Simulation summary

Task: estimate the DFT-LDA result for NiBiSe in P2_13.
Answer: theoretical band gap 0.0 eV

Q: What does DFT-LDA give for Sr2Ag2Ge in C2/c (remark: doubtful: it includes the strain energy of another functional's geometry)?
A: The formation energy is -0.4 eV per atom.

Q: What does r2SCAN-L give for LaPt4Pd in P6/mmm?
A: The density of states within about 0.4 eV of the Fermi level is 0.688 states/eV per atom.

Task: estimate the r²SCAN result for the (100) surface of SrMgPd in Pnma (7.5 Å film).
Answer: work function 3.6 eV